Computed values

BEEF-vdW run on Nb1 Si4 V3 Y4 [I-42m] (remark: doubtful) finished: V/N = 19.4 Å³ per atom
r2SCAN meta-GGA run on Al1 O4 Sc1 Zn1 [R3m], -2.4% uniaxial strain along [0001] finished: a-axis lattice constant = 3.247 Å, cell length c = 24.70 Å, crystal density = 4.447 g cm⁻³, mean NN distance = 1.910 Å, shortest center-to-vertex distance in the Al coordination polyhedron = 1.832 Å, maximum first-shell Al–neighbour separation r_max = 1.875 Å
DFT (PBEsol) run on Ga1 In5 P4 Sb2 [C222], +0.5% uniaxial strain along [010] finished: strain energy per atom = 0.106 meV atom⁻¹, longitudinal stress in uniaxial tension (+) or compression (−) = 0.255 GPa
HSE06 hybrid DFT run on Ni1 Pt1 [R-3m] finished: V/N = 13.6 Å³ per atom
DFT (PBEsol) run on Ag4LiI5 [R-3m] (remark: without LO-TO splitting) finished: maximum zone-center phonon frequency (no LO-TO splitting) = 258 1/cm
BEEF-vdW run on V2Ru3Zn [P4/mmm], -0.8% uniaxial strain along [001] finished: density of states within about 0.2 eV of the Fermi energy = 0.729 states/eV per atom
DFT (PBEsol) run on Al1 N1 Y3 [Pm-3m], on the lattice of Sc3AlN finished: density of states within about 0.2 eV of the Fermi energy = 0.304 states/eV per atom
DFT (PBEsol) run on As5 Ga2 In3 [R3m] finished: a-axis lattice constant = 4.184 Å, cell length c = 51.40 Å, crystal density = 5.488 g cm⁻³, mean NN distance = 2.524 Å
OFR2 run on Al1 Ga3 La1 [I4mm] finished: density of states within about 0.2 eV of the Fermi energy = 0.351 states/eV per atom
HSE06 hybrid DFT run on Ge2 Pb1 Se1 Te2 [P3m1] (remark: doubtful: it includes the strain energy of another functional's geometry) finished: ΔH_f = -0.21 eV atom⁻¹
DFT-LDA run on Zr2TiZn [P42/mmc] finished: density of states within about 0.2 eV of the Fermi energy = 1.024 states/eV per atom
MACE-MPA-0 (machine-learned potential) run on B1 Co1 [Pnma], +3% shear strain between [001] and [010] finished: lowest zone-center optical phonon frequency (negative if imaginary) = 173.9 1/cm